Calculated properties

formula & symmetry & functional & mean Bader charge (La) [e] & mean Bader charge (Cu) [e] & mean Bader charge (Zn) [e] \\
\hline
Zn₂Cu₉La₃ & Immm, No. 71 & r2SCAN & 1.42 & -0.46 & -0.06 \\